Calculations on (111)-oriented polar orthorhombic HfO₂ (space group Pca2_1) between short-circuited (0001)-oriented ruthenium electrodes (6 cation planes thick, hcp Ru strained to fit the film, abrupt single-domain model, polarization counted from cubic fluorite, with 1 O added for each outermost cation at its top interface, polarized away from the top interface) with r2SCAN+rVV10 (remark: not checked against measurements) yield a top-interface n-type SBH change from its stoichiometric value of 0.89 eV.
Calculations on a zero-bias junction of FE Hf₀.₅Zr₀.₅O₂(001) (Pca2_1) with O-terminated IrO₂(100) on both sides (8 cation planes thick, ordered alloy, rutile IrO2 strained to fit the film, abrupt single-domain model, polarization counted from cubic fluorite, with 1/2 O added for each outermost cation at its top interface, polarized toward the top interface) with PBEsol on r2SCAN+rVV10 geometries (remark: not checked against measurements; an electrode reconstructed; the reference film became distorted at an interface) yield a top-interface n-type SBH change from its stoichiometric value of 2.45 eV.